HISS + one-dimensional multiphonon theory with HSE06 coupling gives Zr-site Os (OsZr) in monoclinic ZrO2 (space group P21/c, no. 14) (μ_tot(q = -3) = 1 μB, μ_tot(q = -4) = 0 μB, q = -3 in a metastable atomic configuration) (remark: one charge is never the lowest (negative U); the repulsion is overstated; such values missed their lab check badly, and real capture can be far faster) a direct multiphonon electron capture cross-section at 300 K, charge state -3 of 5.1e-20 cm².
r2SCAN-D4//ωB97X-D3(BJ) predicts that the gas-phase dissociative ionization e⁻ + MoF5(NH2) → MoF5 + NH2⁺ + 2 e⁻ (remark: not checked against measurements) has a 0 K thermochemical limit for the reaction of 13.50 eV.
rev-vdW-DF2 predicts that single Y atom on freestanding 1H-NbS2 monolayer with an S divacancy formed by removing the top and bottom S atoms of one column (in its adsorbed configuration) has a Bader partial charge of yttrium of 1.53 e, a Hirshfeld magnetic moment of Y of 0.00 Bohr magnetons, a total magnetization of 0 Bohr magnetons, a minimum Y–S separation of 2.56 Å and a minimum Y–Nb separation of 3.04 Å.
rev-vdW-DF2 predicts that BCl adsorbed on Mo(321) (remark: this method missed its lab check; some starts fell apart, so it may be short-lived) has a formation energy w.r.t. BH3(g) + HCl(g) + H2(g) of -3.00 eV.